First-principles data

| Formula | Space group | Method | Result |
|---|---|---|---|
| Ag2PbCl4 | C2/m | r²SCAN+rVV10 | electron density-of-states effective mass 1.3 m₀; conduction-band effective DOS at 300 K 3.8e+19 per cm³; gap to the next-higher conduction band 0.26 eV; mh* 1.7 m₀; hole density-of-states effective mass 2.0 m₀; effective density of states in the valence band at 300 K 7.2e+19 per cm³ |
| CoV2O6 | P21/c | r²SCAN+U | electron density-of-states effective mass 8.1 m₀; conduction-band effective DOS at 300 K 5.8e+20 per cm³; energy separation to the next conduction band of the same spin 0.00 eV; mh* 6.0 m₀; hole density-of-states effective mass 11 m₀; effective density of states in the valence band at 300 K 8.7e+20 per cm³ |
| Na3CoH6 | Pnma | r²SCAN | electron density-of-states effective mass 1.5 m₀; conduction-band effective DOS at 300 K 4.4e+19 per cm³; gap to the next-higher conduction band 0.00 eV; ΔE(VB1–VB2) 0.00 eV |
| Cs4NiP2S8 | P-1 | r²SCAN+rVV10 | electron density-of-states effective mass 8.1 m₀; conduction-band effective DOS at 300 K 5.8e+20 per cm³; gap to the next-higher conduction band 0.82 eV; mh* 19 m₀; hole density-of-states effective mass 18 m₀; effective density of states in the valence band at 300 K 1.9e+21 per cm³ |
| KBeF3 | P212121 | r²SCAN | electron density-of-states effective mass 0.62 m₀; conduction-band effective DOS at 300 K 1.2e+19 per cm³; gap to the next-higher conduction band 0.83 eV; mh* 16 m₀; hole density-of-states effective mass 20 m₀; effective density of states in the valence band at 300 K 2.2e+21 per cm³ |
| C7H5BrO2 | C2/c | r²SCAN+rVV10 | electron density-of-states effective mass 13 m₀; conduction-band effective DOS at 300 K 1.2e+21 per cm³; gap to the next-higher conduction band 0.00 eV; mh* 4.0 m₀; hole density-of-states effective mass 3.7 m₀; effective density of states in the valence band at 300 K 1.8e+20 per cm³ |
| Rb3UF7 | Cm | r²SCAN+U | electron density-of-states effective mass 26 m₀; conduction-band effective DOS at 300 K 3.2e+21 per cm³; energy separation to the next conduction band of the same spin 0.13 eV; separation between the spin-up and spin-down conduction band minima 0.86 eV; hole density-of-states effective mass 28 m₀; effective density of states in the valence band at 300 K 3.8e+21 per cm³ |
| Ba2YNbO6 | Pn-3 | r²SCAN | electron density-of-states effective mass 5.4 m₀; conduction-band effective DOS at 300 K 3.1e+20 per cm³; gap to the next-higher conduction band 0.00 eV; mh* 2.2 m₀; hole density-of-states effective mass 7.0 m₀; effective density of states in the valence band at 300 K 4.7e+20 per cm³ |
| CsC4O3N2H4I | P-1 | r²SCAN | electron density-of-states effective mass 9.8 m₀; conduction-band effective DOS at 300 K 7.7e+20 per cm³; gap to the next-higher conduction band 0.08 eV; mh* 3.3 m₀; hole density-of-states effective mass 6.7 m₀; effective density of states in the valence band at 300 K 4.4e+20 per cm³ |
| Cd4MnSe5 | I-4 | r²SCAN+rVV10 | electron density-of-states effective mass 0.14 m₀; conduction-band effective DOS at 300 K 1.3e+18 per cm³; energy separation to the next conduction band of the same spin 1.42 eV; mh* 1.3 m₀; hole density-of-states effective mass 3.1 m₀; effective density of states in the valence band at 300 K 1.3e+20 per cm³ |
| Tl3OsF8 | P63mc | r²SCAN | electron density-of-states effective mass 18 m₀; conduction-band effective DOS at 300 K 1.9e+21 per cm³; energy separation to the next conduction band of the same spin 0.00 eV; mh* 3.5 m₀; hole density-of-states effective mass 6.2 m₀; effective density of states in the valence band at 300 K 3.9e+20 per cm³ |
| Tl3LaNd2Te6 | C2/m | r²SCAN+rVV10 | electron density-of-states effective mass 2.0 m₀; conduction-band effective DOS at 300 K 7.1e+19 per cm³; gap to the next-higher conduction band 0.18 eV; mh* 0.25 m₀; hole density-of-states effective mass 0.24 m₀; effective density of states in the valence band at 300 K 3e+18 per cm³ |
| AgNbO3 | R-3 | r²SCAN | electron density-of-states effective mass 6.8 m₀; conduction-band effective DOS at 300 K 4.4e+20 per cm³; gap to the next-higher conduction band 0.52 eV; mh* 3.1 m₀; hole density-of-states effective mass 9.8 m₀; effective density of states in the valence band at 300 K 7.7e+20 per cm³ |
| C14H18CuN4O14 | P-1 | r²SCAN+rVV10 | electron density-of-states effective mass 14 m₀; conduction-band effective DOS at 300 K 1.3e+21 per cm³; energy separation to the next conduction band of the same spin 1.03 eV; separation between the spin-up and spin-down conduction band minima 1.06 eV; hole density-of-states effective mass 10 m₀; effective density of states in the valence band at 300 K 8.3e+20 per cm³ |
| ordered Rb1.5Na0.5IrO4 | C2/m | r²SCAN | electron density-of-states effective mass 13 m₀; conduction-band effective DOS at 300 K 1.1e+21 per cm³; energy separation to the next conduction band of the same spin 0.30 eV; mh* 11 m₀; hole density-of-states effective mass 14 m₀; effective density of states in the valence band at 300 K 1.3e+21 per cm³ |
| Cu2ZrSe2S | C2/m | r²SCAN | electron density-of-states effective mass 1.2 m₀; conduction-band effective DOS at 300 K 3.1e+19 per cm³; gap to the next-higher conduction band 0.52 eV; mh* 0.69 m₀; hole density-of-states effective mass 1.1 m₀; effective density of states in the valence band at 300 K 2.9e+19 per cm³ |